Calculated properties

At the hybrid DFT (HSE06) level, Hg7ZnSe3Te5 (space group Cm) shows a theoretical ε(lowest unoccupied) − ε(highest occupied) of 0.034 eV.